At the DFT (LDA) level, α-Li₂O (ε = +2.4% along [110], all other strain components zero) shows a calculated smallest direct gap of 5.635 eV. At the AK13 level, In2Ga2P3Sb (Cmm2) shows a mean electron effective mass of 0.12 electron masses. According to MS0, La2ZnSi (Fm-3m) has a density of states within about 0.2 eV of the Fermi level of 0.599 states/eV per atom and a mean Fermi velocity of 4.103 10⁵ m/s. According to PET-OMAD-S (machine-learned potential), MoAl (Cmmm) has a bulk modulus of 186 GPa. According to hybrid DFT (HSE06), ZrRh₂Ga (I4/mmm) (remark: without LO-TO splitting) has a highest zone-center phonon frequency of 228 cm⁻¹. According to HSE12+SOC, η-AuSn₄ (Ccce) (under uniaxial strain of +1.6% in the [001] direction) has a density of states within about 0.2 eV of the Fermi level of 0.373 states/eV per atom, an energy relative to the unstrained cell of 1.460 meV/atom and a uniaxial stress, positive in tension of 1.235 GPa. At the DFT (r2SCAN) level, TiAu₂Sn (P4/mmm) shows a resistivity from phonons at 300 K (in the basal plane) of 39.61 μΩ cm, a resistivity from phonons at 300 K (along c) of 26.99 μΩ cm, an electron-phonon coupling constant λ of 0.528 and an electrons' mean free path at 300 K of 3.825 nm. According to hybrid DFT (HSE06), HfTaW₂Mo₄ (P4/mmm) has a calculated band gap of 0.00 eV.